With PBEsol, we obtain for orthorhombic In7P3As3Sb in Imm2, no. 44 a compression modulus of 57 GPa.
With PBEsol, we obtain for cubic Ni7Sn in Fm-3m, no. 225 (at 1.5 gigapascals) a lattice parameter a of 7.140 angstrom, a D_calc of 9.665 g/cc, a mean nearest-neighbor separation of 2.524 angstrom, a distance from tin to the closest atom in its first coordination shell of 2.524 angstrom, a maximum first-shell Sn–neighbour separation r_max of 2.524 angstrom and a dilatation ΔV/V of -0.721 %.